Simulation summary

1. K3CaHP2O8 (C2/m): DD-r2SCANH theoretical widest gap near the Fermi level 9.439 eV, theoretical gap between filled and empty levels 9.439 eV